an isolated pair of neutral Ge and Zr atoms, lowest electronic state found, positive if the Zr end is positive | scalar-relativistic r²SCAN | dipole moment function μ(R) at R = 0.3 Å -0.50 D | dipole moment function μ(R) at R = 0.35 Å -2.27 D | dipole moment function μ(R) at R = 0.4 Å 3.26 D | dipole moment function μ(R) at R = 0.45 Å 3.28 D | dipole moment function μ(R) at R = 0.5 Å 2.72 D | dipole moment function μ(R) at R = 0.6 Å 3.48 D
As + Hg system (two neutral atoms in free space), lowest electronic state found, positive if the Hg end is positive | scalar-relativistic r²SCAN | dipole moment function μ(R) at R = 0.8 Å -1.90 D | dipole moment function μ(R) at R = 0.9 Å -1.26 D | dipole moment function μ(R) at R = 1 Å -0.35 D | dipole moment function μ(R) at R = 1.1 Å -0.46 D | dipole moment function μ(R) at R = 1.2 Å 0.15 D | dipole moment function μ(R) at R = 1.3 Å 0.62 D
gaseous Cu(hfac)2(CO), hfac: hexafluoroacetylacetonato | PBE0-D3(BJ) | dipole moment μ 0.86 D | HOMO energy, E_HOMO -8.03 eV | calculated ε_LUMO − ε_HOMO 4.78 eV | E_ZPE 371.5 kJ/mol | standard entropy S° at 298 K 800 J/(mol K) | ω of the strongest IR band (harmonic) 1240 1/cm
gaseous AlMe2Cl, name: chlorodimethylaluminium (DMAC) | ωB97M-V without VV10//ωB97X-D3(BJ) | molecular dipole moment 2.08 D
gaseous SiMe2(OSiH3), name: dimethyl(siloxo)silicon | ωB97M-V without VV10//ωB97X-D3(BJ) | molecular dipole moment 0.95 D
Cl + As system (two neutral atoms in free space), lowest electronic state found, positive if the As end is positive | scalar-relativistic r²SCAN | dipole moment function μ(R) at R = 1.8 Å -0.55 D | dipole moment function μ(R) at R = 2 Å 0.44 D
gaseous SbMe2(NEt2) | PBE0-D3(BJ) | dipole moment μ 0.63 D | HOMO energy, E_HOMO -5.87 eV | calculated ε_LUMO − ε_HOMO 5.61 eV | E_ZPE 553.1 kJ/mol | standard entropy S° at 298 K 475 J/(mol K) | ω of the strongest IR band (harmonic) 3113 1/cm
Sc + Rb system (two neutral atoms in free space), lowest electronic state found, positive if the Rb end is positive | scalar-relativistic r²SCAN | dipole moment function μ(R) at R = 0.6 Å 2.68 D | dipole moment function μ(R) at R = 0.7 Å 1.96 D | dipole moment function μ(R) at R = 0.8 Å 0.79 D | dipole moment function μ(R) at R = 0.9 Å 0.99 D | dipole moment function μ(R) at R = 1 Å 0.56 D | dipole moment function μ(R) at R = 1.1 Å 0.32 D
gaseous In(OiPr)3, name: triisopropoxoindium | ωB97M-V without VV10//ωB97X-D3(BJ) | molecular dipole moment 0.01 D
gaseous NbBr5 | PBE0-D3(BJ) | dipole moment μ 0.01 D | HOMO energy, E_HOMO -8.23 eV | calculated ε_LUMO − ε_HOMO 3.97 eV | E_ZPE 11.9 kJ/mol | standard entropy S° at 298 K 443 J/(mol K) | ω of the strongest IR band (harmonic) 297 1/cm
gaseous SiMe3(OtBu) | PBE0-D3(BJ) | dipole moment μ 0.93 D | HOMO energy, E_HOMO -7.50 eV | calculated ε_LUMO − ε_HOMO 7.25 eV | E_ZPE 623.0 kJ/mol | standard entropy S° at 298 K 473 J/(mol K) | ω of the strongest IR band (harmonic) 1079 1/cm
gaseous RuO2, name: ruthenium dioxide | ωB97M-V without VV10//ωB97X-D3(BJ) | molecular dipole moment 1.73 D | orientationally averaged static electronic polarizability 5.69 Å^3
an isolated pair of neutral Li and W atoms, lowest electronic state found, positive if the W end is positive | scalar-relativistic r²SCAN | dipole moment function μ(R) at R = 1.5 Å -1.26 D | dipole moment function μ(R) at R = 1.6 Å -2.25 D | dipole moment function μ(R) at R = 1.8 Å -2.95 D | dipole moment function μ(R) at R = 2 Å -3.39 D | dipole moment function μ(R) at R = 2.2 Å -3.62 D
gaseous SiCl2(NH2)2 | PBE0-D3(BJ) | dipole moment μ 2.32 D | HOMO energy, E_HOMO -8.05 eV | calculated ε_LUMO − ε_HOMO 7.60 eV | E_ZPE 149.7 kJ/mol | standard entropy S° at 298 K 354 J/(mol K) | ω of the strongest IR band (harmonic) 558 1/cm
gaseous ScMe2, name: dimethylscandium | ωB97M-V without VV10//ωB97X-D3(BJ) | molecular dipole moment 2.38 D
gaseous Ge(SiMe3)4 | PBE0-D3(BJ) | dipole moment μ 0.00 D | HOMO energy, E_HOMO -6.60 eV | calculated ε_LUMO − ε_HOMO 6.25 eV | E_ZPE 1174.5 kJ/mol | standard entropy S° at 298 K 816 J/(mol K) | ω of the strongest IR band (harmonic) 859 1/cm
Y + Hf system (two neutral atoms in free space), lowest electronic state found, positive if the Hf end is positive | scalar-relativistic r²SCAN | dipole moment function μ(R) at R = 0.8 Å -1.38 D | dipole moment function μ(R) at R = 0.9 Å -0.38 D | dipole moment function μ(R) at R = 1 Å -0.25 D | dipole moment function μ(R) at R = 1.1 Å -0.38 D | dipole moment function μ(R) at R = 1.2 Å -0.43 D | dipole moment function μ(R) at R = 1.3 Å -0.47 D
gaseous RhH(SiHCl2)Cp(CO) | ωB97X-D3(BJ) | molecular dipole moment 4.18 D
Ne + Zn system (two neutral atoms in free space), lowest electronic state found, positive if the Zn end is positive | scalar-relativistic r²SCAN | dipole moment function μ(R) at R = 1.6 Å -3.03 D | dipole moment function μ(R) at R = 1.8 Å -2.38 D | dipole moment function μ(R) at R = 2 Å -1.78 D | dipole moment function μ(R) at R = 2.2 Å -1.28 D | dipole moment function μ(R) at R = 2.4 Å -0.89 D | dipole moment function μ(R) at R = 2.6 Å -0.60 D
gaseous Zn(allyl)Me, name: (allyl)(methyl)zinc | ωB97M-V without VV10//ωB97X-D3(BJ) | molecular dipole moment 0.92 D
gaseous ZrCl4 | PBE0-D3(BJ) | permanent dipole moment 0.00 D | HOMO eigenvalue -9.71 eV | calculated HOMO–LUMO separation 7.02 eV | ZPVE 13.0 kJ/mol | standard entropy S° at 298 K 363 J/(mol K)
gaseous Ti(C16H34N2O2)(OiPr)2 (C16H34N2O2 has SMILES CN(CCN(C)CC([O-])C(C)(C)C)CC([O-])C(C)(C)C), from the crystal with space group P-1, 2 formula units per primitive cell | rev-vdW-DF2 | molecular dipole moment 4.37 D | d_avg(Ti–O) 1.882 Å | d_avg(Ti–N) 2.359 Å
gaseous SiMe2(NEt2), name: (diethylamido)dimethylsilicon | ωB97M-V without VV10//ωB97X-D3(BJ) | molecular dipole moment 1.10 D
gaseous Ge(NEtMe)2 | PBE0-D3(BJ) | dipole moment μ 1.13 D | HOMO energy, E_HOMO -5.83 eV | calculated ε_LUMO − ε_HOMO 4.84 eV | E_ZPE 581.0 kJ/mol | standard entropy S° at 298 K 460 J/(mol K) | ω of the strongest IR band (harmonic) 1024 1/cm
gaseous Ga(allyl)Cl2 | PBE0-D3(BJ) | dipole moment μ 2.72 D | HOMO energy, E_HOMO -7.47 eV | calculated ε_LUMO − ε_HOMO 6.08 eV | E_ZPE 191.0 kJ/mol | standard entropy S° at 298 K 401 J/(mol K) | ω of the strongest IR band (harmonic) 430 1/cm
Mg + Ar system (two neutral atoms in free space), lowest electronic state found, positive if the Ar end is positive | scalar-relativistic r²SCAN | dipole moment function μ(R) at R = 0.125 Å 3.36 D | dipole moment function μ(R) at R = 0.15 Å 3.41 D | dipole moment function μ(R) at R = 0.2 Å 3.67 D | dipole moment function μ(R) at R = 0.25 Å 4.13 D | dipole moment function μ(R) at R = 0.3 Å -0.26 D | dipole moment function μ(R) at R = 0.35 Å -0.38 D
gaseous TaF2(OH)3 | PBE0-D3(BJ) | dipole moment μ 3.10 D | HOMO energy, E_HOMO -9.89 eV | calculated ε_LUMO − ε_HOMO 8.34 eV | E_ZPE 115.4 kJ/mol | standard entropy S° at 298 K 380 J/(mol K) | ω of the strongest IR band (harmonic) 3931 1/cm
gaseous PtF5 | PBE0-D3(BJ) | dipole moment μ 1.60 D | HOMO energy, E_HOMO -10.71 eV | calculated ε_LUMO − ε_HOMO 3.07 eV | E_ZPE 29.4 kJ/mol | standard entropy S° at 298 K 359 J/(mol K) | ω of the strongest IR band (harmonic) 703 1/cm
N + Tc system (two neutral atoms in free space), lowest electronic state found, positive if the Tc end is positive | scalar-relativistic r²SCAN | dipole moment function μ(R) at R = 0.45 Å 0.03 D | dipole moment function μ(R) at R = 0.5 Å -0.89 D | dipole moment function μ(R) at R = 0.6 Å -1.01 D | dipole moment function μ(R) at R = 0.7 Å 0.52 D | dipole moment function μ(R) at R = 0.8 Å 0.47 D | dipole moment function μ(R) at R = 0.9 Å 0.89 D
Ti + Lu system (two neutral atoms in free space), lowest electronic state found, positive if the Lu end is positive | scalar-relativistic r²SCAN | dipole moment function μ(R) at R = 0.3 Å 2.01 D | dipole moment function μ(R) at R = 0.35 Å 0.32 D | dipole moment function μ(R) at R = 0.4 Å 1.33 D | dipole moment function μ(R) at R = 0.45 Å 1.15 D | dipole moment function μ(R) at R = 0.5 Å 0.94 D | dipole moment function μ(R) at R = 0.6 Å 0.63 D
gaseous InMe2(vinyl), name: dimethyl(vinyl)indium | ωB97M-V without VV10//ωB97X-D3(BJ) | molecular dipole moment 0.19 D
Ru + Os system (two neutral atoms in free space), lowest electronic state found, positive if the Os end is positive | scalar-relativistic r²SCAN | dipole moment function μ(R) at R = 0.4 Å -3.35 D | dipole moment function μ(R) at R = 0.45 Å 0.49 D | dipole moment function μ(R) at R = 0.5 Å -0.73 D | dipole moment function μ(R) at R = 0.6 Å 1.07 D | dipole moment function μ(R) at R = 0.7 Å 0.42 D | dipole moment function μ(R) at R = 0.8 Å -0.44 D